According to DFT (r2SCAN), the silver gold selenide Ag3AuSe2 in I4132, No. 214 has a distance to the next valence band of 0.00 eV.